First-principles data

amorphous ternary oxide containing indium and gallium in a mole ratio of 1 to 1, Ga atom (bonded to 6 O at 1.88 to 2.16 Å), defect-free, quenched sample 1
functional: r2SCAN with semicore states
remark: such values missed their lab check; a learned potential made the glass
quadrupole coupling C_Q of ⁷¹Ga: -22.5 MHz

underdense amorphous InGaZnO4 of density 5.24 g/cm³, Ga atom (bonded to 4 O at 1.83 to 1.89 Å), defect-free, quenched sample 8
functional: r2SCAN with semicore states
remark: such values missed their lab check; a learned potential made the glass
quadrupole coupling C_Q of ⁷¹Ga: 16.5 MHz

non-crystalline In–Ga–Zn oxide with [In]:[Ga]:[Zn] = 1:1:4, Ga atom (neighbours O at 1.83, 1.89, 2.01 and 2.16 Å; H at 1.58 Å; nearest metal In at 2.90 Å; 1.58 Å from the defect) at an O vacancy holding one H (charge +1; as H on metal; the missing O was bonded to 1 Ga and 3 Zn; nearest metals Ga at 1.7 Å, Zn at 1.9 Å, Zn at 2.5 Å, Zn at 2.6 Å and Zn at 3.2 Å)
functional: HSE06 on r2SCAN geometries
remark: such values missed their lab check; a learned potential made the glass; includes a lasting rearrangement of the glass
quadrupole coupling C_Q of ⁷¹Ga: -21.2 MHz
field-gradient asymmetry η: 0.87

amorphous ternary oxide containing gallium and zinc in a mole ratio of 5 to 1, Ga atom (bonded to 4 O at 1.80 to 1.89 Å) (the lower in coupling of 2 such), defect-free, quenched sample 2
functional: LAK on r2SCAN geometries
remark: such values missed their lab check; a learned potential made the glass
quadrupole coupling C_Q of ⁷¹Ga: -17.0 MHz

amorphous In-Ga-Zn oxide (In:Ga:Zn = 1:3:6), Ga atom (neighbours O at 1.83, 1.88 and 1.88 Å; H at 1.59 Å; nearest metal Zn at 3.05 Å; 1.59 Å from the defect) at an O vacancy holding one H (charge +1; as H on metal; the missing O was bonded to 2 Ga and 2 Zn; nearest metals Ga at 1.8 Å, Ga at 2.3 Å, Zn at 2.3 Å, Zn at 2.5 Å and Zn at 3.2 Å)
functional: HSE06 on r2SCAN geometries
remark: such values missed their lab check; a learned potential made the glass
quadrupole coupling C_Q of ⁷¹Ga: -12.3 MHz
field-gradient asymmetry η: 0.70

amorphous In-Ga-Zn oxide (In:Ga:Zn = 2:1:1), Ga atom (bonded to 4 O; 3.89 Å from the defect) at an O vacancy holding one H (charge -1; as H on metal; the missing O was bonded to 1 In, 1 Ga and 1 Zn; nearest metals In at 2.2 Å, In at 2.6 Å, Ga at 3.3 Å, Zn at 3.6 Å and Ga at 3.8 Å)
functional: HSE06 on r2SCAN geometries
remark: such values missed their lab check; a learned potential made the glass; it may ionize in a larger cell; metals trap two of the electrons, and in HSE06 such forms are almost never as stable as charge +1; includes a lasting rearrangement of the glass
quadrupole coupling C_Q of ⁷¹Ga: -20.3 MHz

non-crystalline In–Ga–Zn oxide with [In]:[Ga]:[Zn] = 3:1:2, Ga atom (bonded to 5 O; 3.90 Å from the defect) at an O vacancy holding one H (charge -1; as H on metal; the missing O was bonded to 3 In and 1 Zn; nearest metals In at 1.7 Å, In at 2.1 Å, In at 2.5 Å, In at 2.7 Å and Zn at 3.7 Å)
functional: LAK on r2SCAN geometries
remark: such values missed their lab check; a learned potential made the glass; it may ionize in a larger cell; metals trap two of the electrons, and in HSE06 such forms are almost never as stable as charge +1
quadrupole coupling C_Q of ⁷¹Ga: -20.2 MHz

amorphous ternary oxide containing indium and gallium in a mole ratio of 3 to 1, Ga atom (with a share of the trapped electrons; neighbours O at 1.85, 1.89 and 1.90 Å; nearest metal In at 2.50 Å; 2.46 Å from the defect) at interstitial H (charge -1; as a hydroxyl; nearest metals Ga at 2.5 Å, Ga at 2.5 Å, In at 2.5 Å, In at 2.6 Å and In at 2.7 Å)
functional: LAK on r2SCAN geometries
remark: such values missed their lab check; a learned potential made the glass; metals trap two of the electrons, and in HSE06 such forms are almost never as stable as charge +1
quadrupole coupling C_Q of ⁷¹Ga: -20.7 MHz
field-gradient asymmetry η: 0.78

non-crystalline In–Ga–Zn oxide with [In]:[Ga]:[Zn] = 2:2:1, Ga atom (bonded to 4 O; 3.01 Å from the defect) at interstitial H (charge -1; as a hydroxyl; nearest metals Zn at 2.5 Å, In at 2.6 Å, In at 2.6 Å, Zn at 2.9 Å and Ga at 3.0 Å)
functional: LAK on r2SCAN geometries
remark: such values missed their lab check; a learned potential made the glass; metals trap two of the electrons, and in HSE06 such forms are almost never as stable as charge +1; includes a lasting rearrangement of the glass
quadrupole coupling C_Q of ⁷¹Ga: 13.2 MHz

amorphous In-Ga-Zn oxide (In:Ga:Zn = 5:1:3), Ga atom (with a share of the trapped electrons; neighbours O at 1.86, 1.91 and 1.94 Å; nearest metal Zn at 2.38 Å; 1.71 Å from the defect) at an O vacancy (charge 0; the missing O was bonded to 2 In, 1 Ga and 1 Zn; nearest metals Ga at 1.7 Å, Zn at 1.7 Å, In at 2.5 Å, In at 3.0 Å and Ga at 3.5 Å)
functional: HSE06 on r2SCAN geometries
remark: such values missed their lab check; a learned potential made the glass
quadrupole coupling C_Q of ⁷¹Ga: -28.0 MHz
field-gradient asymmetry η: 0.41

amorphous ternary oxide containing gallium and zinc in a mole ratio of 2 to 1, Ga atom (bonded to 4 O; 3.21 Å from the defect) at an O vacancy holding one H (charge -1; as H on metal; the missing O was bonded to 2 Ga and 2 Zn; nearest metals Ga at 1.1 Å, Ga at 1.7 Å, Zn at 2.5 Å, Ga at 3.2 Å and Zn at 3.4 Å)
functional: r²SCAN
remark: such values missed their lab check; a learned potential made the glass; metals trap two of the electrons, and in HSE06 such forms are almost never as stable as charge +1; includes a lasting rearrangement of the glass
quadrupole coupling C_Q of ⁷¹Ga: 14.3 MHz
field-gradient asymmetry η: 0.63

non-crystalline In–Ga–Zn oxide with [In]:[Ga]:[Zn] = 2:3:1, Ga atom (bonded to 5 O at 1.85 to 2.02 Å), defect-free, quenched sample 2
functional: r2SCAN with semicore states
remark: such values missed their lab check; a learned potential made the glass; the sign means little, as η is near 1
quadrupole coupling C_Q of ⁷¹Ga: -19.5 MHz

amorphous In-Ga-Zn oxide (In:Ga:Zn = 1:4:1), Ga atom (bonded to 5 O; 3.71 Å from the defect) at an O vacancy holding one H (charge +1; as H on metal; the missing O was bonded to 1 In and 2 Ga; nearest metals Ga at 1.9 Å, In at 2.5 Å, Ga at 2.9 Å, Ga at 2.9 Å and Ga at 3.3 Å)
functional: r²SCAN
remark: such values missed their lab check; a learned potential made the glass; the sign means little, as η is near 1
quadrupole coupling C_Q of ⁷¹Ga: 13.6 MHz
field-gradient asymmetry η: 0.92

non-crystalline In–Ga–Zn oxide with [In]:[Ga]:[Zn] = 1:3:2, Ga atom (bonded to 4 O; 3.56 Å from the defect) at an O vacancy holding two H (charge +2; as one H on metal and a hydroxyl; the missing O was bonded to 1 In, 1 Ga and 2 Zn; nearest metals Ga at 1.7 Å, Zn at 2.1 Å, Zn at 2.3 Å, In at 2.8 Å and Ga at 3.5 Å)
functional: LAK on r2SCAN geometries
remark: such values missed their lab check; a learned potential made the glass
quadrupole coupling C_Q of ⁷¹Ga: 6.9 MHz

amorphous ternary oxide containing gallium and zinc in a mole ratio of 1 to 1, Ga atom (with a share of the trapped electrons; neighbours O at 1.87, 1.94 and 2.11 Å; nearest metal Zn at 2.39 Å; 1.45 Å from the defect) at an O vacancy (charge 0; the missing O was bonded to 1 Ga and 2 Zn; nearest metals Ga at 1.4 Å, Zn at 1.6 Å, Zn at 2.2 Å, Ga at 3.1 Å and Ga at 3.5 Å)
functional: r²SCAN
remark: such values missed their lab check; a learned potential made the glass
quadrupole coupling C_Q of ⁷¹Ga: -37.7 MHz
field-gradient asymmetry η: 0.86

amorphous ternary oxide containing indium and gallium in a mole ratio of 1 to 2, Ga atom (bonded to 4 O at 1.83 to 1.89 Å) (the higher in coupling of 2 such), defect-free, quenched sample 1
functional: r2SCAN with semicore states
remark: such values missed their lab check; a learned potential made the glass
quadrupole coupling C_Q of ⁷¹Ga: 22.8 MHz

amorphous ternary oxide containing indium and gallium in a mole ratio of 1 to 5, Ga atom (bonded to 4 O; 2.29 Å from the defect) at interstitial H (charge +1; as a hydroxyl; nearest metals Ga at 2.3 Å, Ga at 2.4 Å, Ga at 2.5 Å, Ga at 2.8 Å and Ga at 3.4 Å)
functional: HSE06 on r2SCAN geometries
remark: such values missed their lab check; a learned potential made the glass; includes a lasting rearrangement of the glass
quadrupole coupling C_Q of ⁷¹Ga: 14.3 MHz

amorphous In-Ga-Zn oxide (In:Ga:Zn = 1:2:1), Ga atom (bonded to 4 O; 2.23 Å from the defect) at interstitial H (charge -1; as H on metal; nearest metals In at 1.8 Å, Ga at 2.2 Å, Ga at 2.7 Å, Zn at 3.1 Å and In at 3.1 Å)
functional: LAK on r2SCAN geometries
remark: such values missed their lab check; a learned potential made the glass; usually not the lowest form at this charge
quadrupole coupling C_Q of ⁷¹Ga: 17.8 MHz